DFT results

- amorphous InGaZnO4 of low density (5.53 g/cm³), O atom (bonded to 2 In and 1 Ga at 1.81 to 2.14 Å), defect-free, quenched sample 1: r²SCAN with semicore states (remark: such values missed their lab check; a learned potential made the glass) oxygen-17 quadrupolar coupling C_Q 4.85 MHz